Computed values

Task: estimate the PBEsol on HSE06 geometries result for a defect pair of an aluminum-site vacancy and germanium replacing aluminum (VAl–GeAl) in w-AlN (charge 0, spin 1, about C1 symmetry, nucleus: Al with 4 N at 1.87 to 1.91 Å, 4.6 Å from the atom with the most spin).
Answer: ²⁷Al nuclear quadrupole coupling constant (NQCC) 4.80 MHz and spin density integrated over the atom's Voronoi cell 0.002 electrons

Task: estimate the DD-PBE0 on HSE06 geometries result for interstitial nickel (Ni_i) in sapphire (Al2O3) (charge +2, spin 1, about S6 symmetry, nucleus: Al with 6 O at 1.82 to 1.98 Å and 1 Ni at 2.24 Å, 2.24 Å from the atom with the most spin, mean of 2 alike).
Answer: ²⁷Al nuclear quadrupole coupling constant (NQCC) -1.94 MHz and spin density integrated over the atom's Voronoi cell -0.006 electrons